Computed values

Formula & Symmetry & Functional & Result & measured \\
\hline
GaBr & #63 & r2SCAN+D4 & mass density 4.64 g/cc; energy relative to competing phases 122 meV atom⁻¹ & - \\
wurtzite-stannite Ag$_{2}$ZnSnS$_{4}$ & - & DFT (r2SCAN) & mass density 4.77 g/cc; cohesive energy per atom 3.27 eV atom⁻¹ & Ag2ZnSnS4 (pirquitasite, I-4): density = 4.822 g/cm³ (X-ray density, natural mineral) \\
Sn$_{4}$WO$_{11}$ & #14 & DFT (r2SCAN) & mass density 7.23 g/cc; energy relative to competing phases 27 meV atom⁻¹; cohesive energy per atom 5.22 eV atom⁻¹ & - \\
Zr$_{7}$Ti$_{2}$O$_{9}$ & #189 & r2SCAN+U & mass density 6.52 g/cc; energy relative to competing phases 71 meV atom⁻¹; electronic DOS g(E$_{F}$) 0.03 per eV per atom & - \\
HgSi18C18 & P3m1 & DFT (r2SCAN) & mass density 3.87 g/cc; energy relative to competing phases 38 meV atom⁻¹; cohesive energy per atom 6.24 eV atom⁻¹ & - \\
Ti$_{10}$O$_{13}$N$_{3}$ & #8 & DFT (r2SCAN) & mass density 4.36 g/cc; energy relative to competing phases 39 meV atom⁻¹; cohesive energy per atom 6.72 eV atom⁻¹; electronic DOS g(E$_{F}$) 0.26 per eV per atom & - \\
Tl$_{2}$SrSb$_{4}$Si$_{4}$O$_{20}$ & #7 & r2SCAN+rVV10 & mass density 5.31 g/cc; energy relative to competing phases 34 meV atom⁻¹; cohesive energy per atom 5.27 eV atom⁻¹ & - \\
La$_{2}$SiP$_{2}$S$_{2}$ & #74 & DFT (r2SCAN) & mass density 3.99 g/cc; energy relative to competing phases 465 meV atom⁻¹; cohesive energy per atom 4.77 eV atom⁻¹; electronic DOS g(E$_{F}$) 0.40 per eV per atom & - \\
VOF & Pnma & r2SCAN+U & mass density 3.92 g/cc; energy relative to competing phases 32 meV atom⁻¹ & VOF (rutile, P42/mnm): density = 4.46 g/cm³ (directly observed density) \\
Ti$_{2}$Nb$_{2}$C$_{3}$Cl$_{2}$ & #164 & vdW-DF3-opt2 & mass density 5.36 g/cc; energy relative to competing phases 3 meV atom⁻¹; electronic DOS g(E$_{F}$) 0.40 per eV per atom & - \\
KGeNbO$_{5}$ & #33 & DFT (r2SCAN) & mass density 3.79 g/cc; energy relative to competing phases 1 meV atom⁻¹; cohesive energy per atom 5.59 eV atom⁻¹ & - \\
Al$_{4}$Si$_{3}$O$_{12}$ & #122 & DFT (r2SCAN) & mass density 3.59 g/cc; energy relative to competing phases 20 meV atom⁻¹; cohesive energy per atom 6.45 eV atom⁻¹ & - \\
Sc$_{5}$Sb$_{4}$Se & #87 & DFT (r2SCAN) & mass density 5.37 g/cc; energy relative to competing phases 7 meV atom⁻¹; electronic DOS g(E$_{F}$) 0.26 per eV per atom & - \\
half-Heusler ZrNiGe & #216 & r2SCAN+rVV10 & mass density 7.42 g/cc; energy relative to competing phases -82 meV atom⁻¹; cohesive energy per atom 5.85 eV atom⁻¹ & - \\
Y$_{6}$Ga$_{2}$O & #14 & DFT (r2SCAN) & mass density 5.10 g/cc; energy relative to competing phases 50 meV atom⁻¹; cohesive energy per atom 4.72 eV atom⁻¹; electronic DOS g(E$_{F}$) 0.41 per eV per atom & - \\
CsSbO(OH)$_{4}$ & #2 & DFT (r2SCAN) & mass density 4.08 g/cc; energy relative to competing phases -31 meV atom⁻¹; cohesive energy per atom 3.82 eV atom⁻¹ & - \\
Ta$_{3}$Be$_{2}$GaC & #156 & DFT (r2SCAN) & mass density 11.12 g/cc; energy relative to competing phases 311 meV atom⁻¹; cohesive energy per atom 6.15 eV atom⁻¹; electronic DOS g(E$_{F}$) 0.31 per eV per atom & - \\
NOF3 & P21/c & r2SCAN+rVV10 & mass density 2.34 g/cc; energy relative to competing phases -133 meV atom⁻¹; cohesive energy per atom 2.63 eV atom⁻¹ & - \\
Cs$_{3}$MoO$_{4}$ & #11 & r2SCAN+U & mass density 4.69 g/cc; energy relative to competing phases 10 meV atom⁻¹ & - \\
Ca$_{5}$Ga$_{6}$O$_{14}$ & #36 & DFT (r2SCAN) & mass density 4.13 g/cc; energy relative to competing phases 2 meV atom⁻¹; cohesive energy per atom 5.28 eV atom⁻¹ & - \\
Zn$_{4}$Si$_{10}$O$_{23}$F$_{2}$ & #5 & DFT (r2SCAN) & mass density 2.87 g/cc; energy relative to competing phases 28 meV atom⁻¹; cohesive energy per atom 5.82 eV atom⁻¹ & - \\
Sc$_{2}$Ga$_{5}$O$_{10}$ & #166 & DFT-PBEsol & mass density 5.17 g/cc; energy relative to competing phases 87 meV atom⁻¹; electronic DOS g(E$_{F}$) 0.07 per eV per atom & - \\
W$_{2}$FeB$_{2}$ & #127 & DFT (r2SCAN) & mass density 14.06 g/cc; energy relative to competing phases -26 meV atom⁻¹; cohesive energy per atom 6.97 eV atom⁻¹; electronic DOS g(E$_{F}$) 0.35 per eV per atom & - \\
Ir2Te5 & Pbcn & r2SCAN+rVV10 & mass density 10.08 g/cc; energy relative to competing phases 47 meV atom⁻¹; cohesive energy per atom 4.22 eV atom⁻¹; electronic DOS g(E$_{F}$) 0.32 per eV per atom & - \\